Computed values

formula & space group & system & functional & net magnetic moment μ [μ_B/atom] \\
\hline
PbVO3 & P4mm & spins alternating (100) planes & DFT (r2SCAN) & 0.00 \\
MoPdSi & F-43m & - & DFT (PBE) & 0.63 \\
CoCu & R-3m & - & DFT (LDA) & 0.82 \\
ScVSe2Te2 & P-6m2 & -1% biaxial strain in the (0001) plane & PBE+D3(BJ) & 0.14 \\
NaCrO$_2$ & C2/m & uniaxial strain ∥ [001]: +3%, transverse dimensions constant & DFT (PBEsol) & 0.00 \\
AgCrHfS$_4$ & P2/m & under uniaxial strain of -0.8% in the [100] direction & DFT (PBEsol) & 0.43 \\
NaMn$_3$F$_7$ & Imma & - & PBE+U & 0.00 \\
LuVIn & Fmm2 & ε$_{biax}$ = +1.5% in the (010) plane & DFT (r2SCAN) & 0.00 \\